Q: What does GGA-PBEsol give for a lone Rh ad-atom on Ti(0001) (remark: the program warned about an electronic state)?
A: The distance to the nearest Ti atom (at the easiest hop's saddle) is 2.29 Å, the height above the clean surface's outermost atom (at the easiest hop's saddle) is 1.65 Å and the magnitude of its Hirshfeld spin moment (at the easiest hop's saddle) is 0.00 μB.